compound & space group & system & experiment & functional & remark & result \\
\hline
TiNbC2 & R-3m & Mo substituting for Ti, 1 in 7 & - & LAK & doubtful: it includes the strain energy of another functional's geometry & substitution energy E_sub 2.2 eV \\
HfTiS2Se2 & P2/m & sheet, 1 layer & - & PBE+D3(BJ) & - & computed band-gap energy 0.0 eV \\
NiAl₃ (010) surface & C2/m & 6.9 Å thin film & bulk NiAl3 (Pnma): band gap = 0 eV (metallic, no gap) & DFT (r2SCAN) & - & computed band-gap energy 0.0 eV \\
Sb₂Se₃ & Pnma & 2D form, 2-layer slab & bulk Sb2Se3 (Pnma): smallest direct gap = 1.22 eV & DFT-LDA & - & computed lowest direct band-gap energy E_dir 0.797 eV \\
zinc-blende AlP & F4̄3m & Hg at the Al position (Hg_Al), substituted fraction x = 1/16 & - & DFT (PBEsol) & doubtful: it includes the strain energy of another functional's geometry & substitution energy E_sub 2.3 eV \\
Al₆As₅P (101̄0) surface & P31m & 12.0 Å thin film & - & DFT (PBE) & - & valence band maximum below the vacuum level 5.4 eV \\
Ta3AlC2 & P63/mmc & Zn substituting for Al, 25% Zn & - & DFT-LDA & - & mean density of states in a window of roughly ±0.4 eV centred on EF 0.288 states/eV per atom \\
Nb₂Mo₂CN₃ & P3m1 & neutral vacancy on the Mo sublattice (V_Mo) (next to 6 N), 32-atom supercell, referenced to the pure elements & - & DFT (PBEsol) & - & formation energy E_f 3.4 eV \\
MoPI & P6₃mc & 2D form, 3-layer slab & - & r2SCAN+D3(BJ) & doubtful & work function 3.3 eV \\
quartz (SiO₂) & P3₂21 & (0001) surface plane, 9.1 Å thin film & SiO2 (amorphous): ionisation energy = 9.4 eV & HSE06@PBE & - & valence band maximum below the vacuum level 9.8 eV \\
TiO2 & Pnma & - & TiO2 (rutile, P42/mnm): density = 4.24 g/cm³ & DFT (PBEsol) & - & cell parameter a 5.908 Å; unit cell dimension b 3.716 Å; c lattice constant 8.996 Å; theoretical density 2.685 g/cm3; ⟨dNN⟩ 1.821 Å; separation of the closest pair of atoms 1.766 Å \\
zinc-blende TaC (110) surface & - & 10.1 Å thin film & TaC (phase not stated): mean surface energy = 1.29 J/m² (1373 K) & DFT (r2SCAN) & doubtful: it includes the strain energy of another functional's geometry & γ_surf 2.4 J/m² \\